GaS [R$\bar{3}$m], atomically thin sheet, 4-layer
functional: r2SCAN+rVV10
ionization energy: 5.93 eV
measured: GaS (P63/mmc): ionisation energy 6.5 eV